First-principles data

According to r²SCAN, TaFeIrGa (F-43m, No. 216) has a n(Ta 5d) per atom summed over filled states of 3.9, a centroid of the occupied Ta 5d PDOS (E_F = 0) of -3.46 eV, a n(Fe 3d) per atom summed over filled states of 6.9, a centroid of the occupied Fe 3d PDOS (E_F = 0) of -1.95 eV, a n(Ir 5d) per atom summed over filled states of 7.9 and a centroid of the occupied Ir 5d PDOS (E_F = 0) of -3.85 eV.

According to r²SCAN, double perovskite Ca2LuTaO6 has a principal component of the electric field gradient at the calcium site of -2.57 ×10²¹ V/m², an electric field gradient asymmetry η at the calcium nucleus of 0.44, an abs(C_Q) for Ca of 2.53 MHz, a highest pure quadrupole resonance frequency of calcium of 0.532 MHz, a principal component of the electric field gradient at the lutetium site of 5.60 ×10²¹ V/m² and an electric field gradient asymmetry η at the lutetium nucleus of 0.69.

At the HSE06 level, Rb3PuV2O8 (P-3m1) shows a computed smallest direct gap of 2.48 eV.

According to r²SCAN+rVV10, IrBi2 (Pnnm, No. 58) has an ε_2 at 3 eV excluding the intraband (Drude) term of 26 and an ε_2 at 5 eV excluding the intraband (Drude) term of 9.2.

According to r²SCAN, BaCuZn4 (C2/m) has a heat of formation of -0.1 eV per atom.

According to r²SCAN+U+rVV10, RbKCuCl4 (P21/m, No. 11) has an atomic volume of 28 Å3/atom.

At the r²SCAN level, BaAg6Al4 (P-6m2, No. 187) shows a free-carrier plasma frequency of 5.17 eV, a Fermi-surface rms average of v_F of 7.02 ×10⁵ m/s, a ρ·λ of 14.1 ×10⁻¹⁶ Ω m², a ħω_p,min of 4.65 eV, a maximum plasma energy ħω_p of 6.07 eV and a ρλ along the most favorable axis of 10.6 ×10⁻¹⁶ Ω m².

According to r²SCAN, NbVAl6 (P4/mmm, No. 123) has a principal component of the electric field gradient at the niobium site of -7.75 ×10²¹ V/m², an electric field gradient asymmetry η at the niobium nucleus of 0.00, an abs(C_Q) for Nb of 60.0 MHz, a highest pure quadrupole resonance frequency of niobium of 9.99 MHz, a principal component of the electric field gradient at the vanadium site of -4.81 ×10²¹ V/m² and an electric field gradient asymmetry η at the vanadium nucleus of 0.00.

According to HSE06, K2GeBr4 (Fdd2, No. 43) has a computed bandgap of 4.1 eV.

According to r²SCAN, NaCdGaF6 (P-31c, No. 163) has a n(F 2p) per atom summed over filled states of 5.7 and a barycentre of the filled part of the F 2p band referenced to the valence band edge E_v of -1.38 eV.

At the r²SCAN level, Np(BH4)3 (Fm-3c) shows a principal component of the electric field gradient at the neptunium site of 0.00 ×10²¹ V/m², a principal component of the electric field gradient at the boron site of -0.23 ×10²¹ V/m², an electric field gradient asymmetry η at the boron nucleus of 0.00, an abs(C_Q) for B of 0.228 MHz, a highest pure quadrupole resonance frequency of boron of 0.114 MHz and a principal component of the electric field gradient at the hydrogen site of 1.69 ×10²¹ V/m².

At the r²SCAN level, Ca2MgPt4Si3 (P-4m2, No. 115) shows a N(E_F) including spin-orbit coupling of 0.48 per eV per atom and a spin-orbit-corrected cohesive energy E_coh of 5.02 eV per atom.

At the r²SCAN level, YGaAl (C2/m) shows a Re ε_r at 633 nm wavelength of 6.2 and an imaginary dielectric function ε_2(633 nm) of 19.

At the r²SCAN+rVV10 level, Sr2BiInTe5 (Cmc21, No. 36) shows a splitting of the top two valence bands of 0.15 eV.

At the r²SCAN level, SrMgAgAl2 (Imm2) shows a n(Ag 4d) per atom summed over filled states of 9.8, a centroid of the occupied Ag 4d PDOS (E_F = 0) of -5.32 eV, a n(Al 3p) per atom summed over filled states of 2.8 and a centroid of the occupied Al 3p PDOS (E_F = 0) of -2.14 eV.

According to r²SCAN+rVV10 shifted to the HSE06 gap, SrGe2S5 (Fd-3m) has a n(0) of 2.27, an ε_∞ of 5.14, a refractive index at 589 nm of 2.37, a V_d of 17, a photon energy at which the direct absorption coefficient reaches 1 μm⁻¹ of 3.53 eV and a computed onset–gap separation (E_onset − E_gap) of 0.26 eV.

At the r²SCAN level, Ni2Pd6Pt (C2/m) shows an atomic volume of 14 Å3/atom.

At the r²SCAN+rVV10 level, C10H13ClN4O (Cc, No. 9) shows an atomic volume of 9 Å3/atom.

According to r²SCAN, MgRh3In2 (Cmmm) has a spectral width of the hyperbolic regime of 0.00 eV and a ⟨ε_2^inter⟩ (800–2500 nm) of 23.

According to r²SCAN, RbKAgH3 (P21/m, No. 11) has a mean Bader charge on rubidium atoms of 0.80 e, a mean Bader charge on potassium atoms of 0.80 e, a mean Bader charge on silver atoms of 0.06 e and a mean Bader charge on hydrogen atoms of -0.55 e.

At the r²SCAN level, Hf5MnSb2 (I4/mcm, No. 140) shows a modulus of the Hf atomic spin moment with SO coupling of 0.14 Bohr magnetons, a modulus of the Mn atomic spin moment with SO coupling of 2.63 Bohr magnetons and a total spin magnetic moment with spin-orbit coupling of 1.75 μB per formula unit.

According to r²SCAN, VRh2Pt (Amm2) has a free-carrier plasma frequency of 3.82 eV, a Fermi-surface rms average of v_F of 3.17 ×10⁵ m/s, a ρ·λ of 12.0 ×10⁻¹⁶ Ω m², a ħω_p,min of 3.63 eV, a maximum plasma energy ħω_p of 4.16 eV and a ρλ along the most favorable axis of 10.3 ×10⁻¹⁶ Ω m².

According to r²SCAN, Cr3MnAl2 (P4mm, No. 99) has a free-carrier plasma frequency of 2.10 eV, a Fermi-surface rms average of v_F of 2.30 ×10⁵ m/s, a ρ·λ of 28.6 ×10⁻¹⁶ Ω m², a ħω_p,min of 1.37 eV, a maximum plasma energy ħω_p of 2.38 eV and a ρλ along the most favorable axis of 22.8 ×10⁻¹⁶ Ω m².

According to r²SCAN+rVV10, C12H30N2O14 (P-1) has an electron DOS effective mass of 30 m_0, an effective conduction band density of states (300 K) of 4.1e+21 per cm³, an energy separation between the two lowest conduction bands of 0.00 eV, a DOS effective mass m*_DOS (holes) of 20 m_0, an effective density of states in the valence band at 300 K of 2.2e+21 per cm³ and a splitting of the top two valence bands of 0.08 eV.